| crystal | symmetry | method | volume [Å³ per atom] |
|---|---|---|---|
| Pd1 Ti1 Zr1 | P4/nmm, tetragonal | GGA-PBEsol | 17.5 |